Computed values

gas-phase dissociative ionization e⁻ + SbMe2Ph → SbMe2⁺ + Ph + 2 e⁻ | ωB97M-V//ωB97X-D3(BJ) (remark: not checked against measurements) | thermochemical threshold E$_{th}$(0 K): 10.44 eV
gas-phase dissociative electron attachment e⁻ + NiH(dmamp) → Ni(dmamp)⁻ + H, dmamp: 1-dimethylamino-2-methyl-2-propoxo | ωB97M-V//ωB97X-D3(BJ) (remark: not checked against measurements; a ground state's spin is unsure) | thermochemical threshold E$_{th}$(0 K): 2.57 eV
gas-phase EI fragmentation pathway FeBr$_2$(CO)$_2$ + e⁻ → FeBr(CO)$_2$ + Br⁺ + 2e⁻ | CCSD(T)//ωB97X-D3(BJ) (remark: not checked against measurements; a ground state's spin is unsure) | thermochemical threshold E$_{th}$(0 K): 14.55 eV
gas-phase dissociative ionization e⁻ + CrCp(NH2) → Cr(NH2) + Cp⁺ + 2 e⁻ | PBE0-D3(BJ)//ωB97X-D3(BJ) (remark: not checked against measurements) | thermochemical threshold E$_{th}$(0 K): 11.65 eV
the gas-phase dissociative ionization e⁻ + Mo(MeCp)(CO) → Mo(CO) + MeCp⁺ + 2 e⁻ | CCSD(T)//ωB97X-D3(BJ) (remark: not checked against measurements; some of this molecule's thresholds have a large triples correction; a ground state's spin is unsure) | thermochemical threshold E$_{th}$(0 K): 12.41 eV
gas-phase ion-pair formation e⁻ + Ti(NH2)3(NMe2) → Ti(NH2)3⁻ + NMe2⁺ (rearranged) + e⁻ | ωB97M-V//ωB97X-D3(BJ) (remark: not checked against measurements; a ground state's spin is unsure; spin-contaminated) | thermochemical threshold E$_{th}$(0 K): 8.94 eV
gas-phase dissociative electron attachment e⁻ + As(NH2)(OtBu)2 → As(OtBu)2 + NH2⁻ | ωB97M-V//ωB97X-D3(BJ) (remark: not checked against measurements) | thermochemical threshold E$_{th}$(0 K): 2.43 eV
gas-phase dissociative electron attachment e⁻ + MgCl(NEtMe) → MgCl⁻ + NEtMe | B2GP-PLYP-D3(BJ)//ωB97X-D3(BJ) (remark: not checked against measurements) | thermochemical threshold E$_{th}$(0 K): 1.43 eV
gas-phase dissociative electron attachment e⁻ + PdMe2(PMe3) → PdMe(PMe3) + CH3⁻ | PBE0-D3(BJ)//ωB97X-D3(BJ) (remark: not checked against measurements) | thermochemical threshold E$_{th}$(0 K): 2.00 eV
gas-phase ion-pair formation e⁻ + MoCl(NMe2) → MoCl⁻ + NMe2⁺ (rearranged) + e⁻ | PBE0-D3(BJ)//ωB97X-D3(BJ) (remark: not checked against measurements; a ground state's spin is unsure) | thermochemical threshold E$_{th}$(0 K): 7.67 eV
the gas-phase dissociative electron attachment e⁻ + HfF4(CO) → HfF4⁻ + CO | CCSD(T)//ωB97X-D3(BJ) (remark: not checked against measurements) | thermochemical threshold E$_{th}$(0 K): -0.12 eV
gas-phase dissociative ionization e⁻ + Y(NEtMe)2(OH) → Y(NEtMe)2 + OH⁺ + 2 e⁻ | r²SCAN-D4//ωB97X-D3(BJ) (remark: not checked against measurements) | thermochemical threshold E$_{th}$(0 K): 18.24 eV
gas-phase dissociative electron attachment e⁻ + W(OMe)3 → W(OMe)2⁻ + OCH3 | CCSD(T)//ωB97X-D3(BJ) (remark: not checked against measurements) | thermochemical threshold E$_{th}$(0 K): 3.57 eV
gas-phase dissociative electron attachment e⁻ + SbMe2(NEtMe) → SbMe2⁻ + NEtMe | ωB97M-V//ωB97X-D3(BJ) (remark: not checked against measurements) | thermochemical threshold E$_{th}$(0 K): 1.35 eV
gas-phase dissociative electron attachment e⁻ + GeH(OMe)3 → GeH(OMe)2⁻ + OCH3 | CCSD(T)//ωB97X-D3(BJ) (remark: not checked against measurements) | thermochemical threshold E$_{th}$(0 K): 1.93 eV
the gas-phase ion-pair formation e⁻ + BCl2(iPr-amd) → BCl2⁻ + iPr-amd⁺ (rearranged) + e⁻, iPr-amd: N,N'-diisopropylacetamidinato | B2GP-PLYP-D3(BJ)//ωB97X-D3(BJ) (remark: not checked against measurements) | thermochemical threshold E$_{th}$(0 K): 9.64 eV
the gas-phase dissociative electron attachment e⁻ + SnMe3Et → SnMe2Et + CH3⁻ | CCSD(T)//ωB97X-D3(BJ) (remark: not checked against measurements) | thermochemical threshold E$_{th}$(0 K): 2.95 eV
gas-phase dissociative ionization e⁻ + TiCl3(NMe2) → TiCl3⁺ + NMe2 + 2 e⁻ | CCSD(T)//ωB97X-D3(BJ) (remark: not checked against measurements; some of this molecule's thresholds have a large triples correction) | thermochemical threshold E$_{th}$(0 K): 12.28 eV
gas-phase ion-pair formation e⁻ + Mg(EtCp)(NH2) → Mg(NH2)⁺ + EtCp⁻ + e⁻ | ωB97M-V//ωB97X-D3(BJ) (remark: not checked against measurements) | thermochemical threshold E$_{th}$(0 K): 8.87 eV
gas-phase dissociative ionization e⁻ + SnMe2(tBu) → SnMe2⁺ + tBu + 2 e⁻ | CCSD(T)//ωB97X-D3(BJ) (remark: not checked against measurements) | thermochemical threshold E$_{th}$(0 K): 9.13 eV
formation of rearranged TaCl$_2$(OH)⁻ and neutral Cl by DEA to TaCl$_3$(OH) in the gas phase | B2GP-PLYP-D3(BJ)//ωB97X-D3(BJ) (remark: not checked against measurements) | thermochemical threshold E$_{th}$(0 K): 3.34 eV
the gas-phase dissociative ionization e⁻ + NiF(iPr-amd) → NiF⁺ + iPr-amd + 2 e⁻, iPr-amd: N,N'-diisopropylacetamidinato | PBE0-D3(BJ)//ωB97X-D3(BJ) (remark: not checked against measurements) | thermochemical threshold E$_{th}$(0 K): 13.08 eV
gas-phase dissociative electron attachment e⁻ + MnCp(CO)2(PH3) → Mn(CO)2(PH3)⁻ + Cp | PBE0-D3(BJ)//ωB97X-D3(BJ) (remark: not checked against measurements; the double hybrid and the other functionals disagree) | thermochemical threshold E$_{th}$(0 K): 3.30 eV
gas-phase dissociative electron attachment e⁻ + SeMePh → SeMe + Ph⁻ | CCSD(T)//ωB97X-D3(BJ) (remark: not checked against measurements) | thermochemical threshold E$_{th}$(0 K): 2.06 eV